According to r2SCAN-D4/SMD//B3LYP-D4, the aqueous cleavage of the Al-O bond of [Al(OH)3-OSi(OH)3]⁻ (a cluster model of a silicate of Al) by H3PO4 (3 further explicit waters, etchant at 1 mol/L, a path on which the metal first binds the new group) (remark: this method missed its lab check; the metal has fewer neighbors than in many solids, so may react far more easily than its film; the metal may hold too few waters; ωB97M-V's barriers on metals are below measured ones; forms with a further bridge, which can be much lower, were left out) has a ΔG‡(25 °C, largest rise from reactants or any earlier minimum) of 44.0 kJ mol⁻¹ and a lg(k/s⁻¹) per bond from Eyring theory at 25 °C and c(etchant) = 1 mol/L of 5.1. According to collision theory for hard spheres 5 Å across, the gas-phase oxidative addition Rh(MeCp) + SiH2Cl2 → Rh(SiH2Cl)(MeCp)Cl (remark: not checked against measurements; no saddle was found, and the real rate may be far lower; needs a change of spin, so may be far slower; may be far slower at low pressure) has a log10 of the upper limit to the high-pressure rate constant (cm³ molecule⁻¹ s⁻¹) for the triplet pathway at 100 °C of -9.6, a log10 of the upper limit to the high-pressure rate constant (cm³ molecule⁻¹ s⁻¹) for the triplet pathway at 200 °C of -9.5, a log10 of the upper limit to the high-pressure rate constant (cm³ molecule⁻¹ s⁻¹) for the triplet pathway at 300 °C of -9.5 and a log10 of the upper limit to the high-pressure rate constant (cm³ molecule⁻¹ s⁻¹) for the triplet pathway at 400 °C of -9.4. At the HSE06 level, oxygen vacancy (V_O) close to the interface between amorphous Al₂O₃ and amorphous InGaZn₄O₇ (5.0 Å into the amorphous InGaZn4O7 from interface 1, at a site bonded to 1 Ga + 3 Zn) (remark: one site in one model; the glass itself may hold the carrier; includes a wider rearrangement of the stack; a lower structure may be missing; this method missed its lab check) shows an E(+2/0) − EV, with EV of amorphous InGaZn₄O₇ of 1.86 eV, an E_CBM(a-InGaZn₄O₇) − ε(+2/0) of 0.61 eV, an E(+2/0) − EV, with EV of amorphous Al₂O₃ of 1.58 eV and an E_CBM(a-Al₂O₃) − ε(+2/0) of 3.86 eV. At the transition-state theory on RPBE//r2SCAN+rVV10 level, the ligand transfer O* + SO2Cl2 → O-SO2Cl* + Cl*, which hands Cl to a top Mo atom (originally bonded to 6 O) on clean α-MoO₃(010) (1.29 nm² cell) (remark: not checked against measurements; a lower path may exist; the slab may be too thin) shows a base-10 logarithm of the forward rate per unoccupied site in s⁻¹, from the gas at 1 Torr, 150 °C of -38.4, a base-10 logarithm of the forward rate per unoccupied site in s⁻¹, from the gas at 1 Torr, 250 °C of -30.9 and a base-10 logarithm of the forward rate per unoccupied site in s⁻¹, from the gas at 1 Torr, 350 °C of -25.8. According to HSE06, phosphorus-site boron in zinc-blende aluminium phosphide (with the pure elements as reservoirs) (remark: not checked against measurements) has an energy of defect formation with the Fermi level at the gap centre of 4.13 eV, a thermodynamically stable charge state at EF = E_VBM + Eg/2 of -1 e, a formation energy at the VBM for charge state 0 of 4.60 eV, a formation energy at the VBM for charge state -1 of 5.27 eV and a formation energy at the VBM for charge state -2 of 6.61 eV. At the rev-vdW-DF2 level, a CCHCHC surface species on tetragonal MoSi₂(110) with Mo and Si in the outermost layer (remark: this method missed its lab check) shows a reaction energy of formation from gaseous CH₄ and gaseous H₂ of 4.08 eV. At the LDA level, perovskite SrHfO3 with 1 Si for Hf in 8 formula units (stress-free, space group R-3, pseudocubic axes a ≤ b ≤ c) (remark: the same calculation in r2SCAN+rVV10 missed its lab check) shows a soft-mode frequency along the a axis of 73 cm^-1, a soft phonon frequency for polarization along b of 73 cm^-1, a soft-mode frequency ωs in the c direction of 73 cm^-1, a fraction of the a-axis ionic permittivity due to the soft mode of 0.14, a ratio of the soft-mode dielectric strength to the ionic permittivity along b of 0.14 and a soft-mode share of the c-axis lattice permittivity of 0.14. At the DD-r2SCAN level, silicon-site platinum in α-quartz silicon dioxide (in its lowest form at each charge) (remark: not checked against measurements) shows a defect relaxation volume for q = 0 of 26.7 Å^3. According to HSE06, regular O site near the interface between amorphous In₂O₃ and amorphous HfO₂ on top of it (4.2 Å into the amorphous In2O3 from interface 2, total charge +1, reaction: O-H → H on another O, sought towards the channel's middle) (remark: one path at one site in one model; an end point may not be fully relaxed; may include a change elsewhere in the stack; not checked against measurements) has a backward barrier of 0.50 eV. According to transition-state theory on PBE0-D3(BJ), the gas-phase reaction Zr(NHiPr)(NMe2)3 → Zr(NH2)(NMe2)3 + propene (remark: not checked against measurements) has a log10 of the high-pressure-limit rate constant in s⁻¹ at 200 °C of -17.4, a log10 of the high-pressure-limit rate constant in s⁻¹ at 300 °C of -12.1 and a log10 of the high-pressure-limit rate constant in s⁻¹ at 400 °C of -8.3. At the r2SCAN level, an H atom (neighbours In at 1.82 Å (which has 5 O), In at 1.86 Å (4 O); nearest O at 2.49 and 2.58 Å) at interstitial H (charge -1; as H on metal; nearest metals In at 1.8 Å, In at 1.9 Å, Ga at 3.1 Å, In at 3.2 Å and In at 3.4 Å) in non-crystalline In-Ga oxide of metal composition In:Ga = 3:1 (remark: such values missed their lab check, which had only other elements; a learned potential made the glass; usually not the lowest form at this charge; includes a lasting rearrangement of the glass) shows a nuclear quadrupole coupling constant C_Q of ²H of 0.080 MHz and a η (EFG) of 0.12. At the harmonic transition-state theory on optB88-vdW//rev-vdW-DF2 level, the reaction PF3* → PF2* + F* on Ir(111) (remark: the same calculation in rev-vdW-DF2 missed its lab check on barriers) shows a base-10 logarithm of the forward reaction rate constant in s⁻¹ at 200 °C of -1.9, a base-10 logarithm of the forward reaction rate constant in s⁻¹ at 300 °C of 0.7, a base-10 logarithm of the forward reaction rate constant in s⁻¹ at 400 °C of 2.4, a log10 of the reverse rate constant in s⁻¹ at 300 °C, per site at unit coverages of 5.9 and a log₁₀ of the surface reaction probability per collision from the gas phase at 300 °C of -0.2.